Simulation summary

calcium thiogallate (CaGa2S4) [Fddd], S(Ga), Wyckoff position 32h (0.12, 0.26, 0.75)
functional: r2SCAN with HSE06 band edges
double donor level (+2/+1) above E_v: 0.49 eV
double donor level (+2/+1) below E_c: 3.46 eV
acceptor level (0/−1) above E_v: 1.97 eV
acceptor level (0/−1) below E_c: 1.99 eV
double acceptor level (−1/−2) above E_v: 2.45 eV
double acceptor level (−1/−2) below E_c: 1.50 eV

MgMn(CO3)2 [R-3], (10-11) surface, ending in half a plane of MgO2 over CO
functional: r2SCAN+U
outward displacement of the outermost Mg atoms relative to the slab centre: -0.34 Å

Sc2(HPO3)3 [P63/m], (10-10) surface, ending in H over P
functional: DFT-r2SCAN
outward displacement of the outermost H atoms relative to the slab centre: -0.69 Å

BiTaO4 [P-1], (01-1) surface, ending in O over O and TaO, from the bulk band edges
functional: DFT-HSE06
ionization potential: 7.49 eV